Calculated properties

germanium arsenide (P4/mmm, No. 123)
functional: DFT (r2SCAN)
remark: doubtful: it includes the strain energy of another functional's geometry
ΔE_mix vs. Pm-3m Ge and Pm-3m As: -64.89 meV atom⁻¹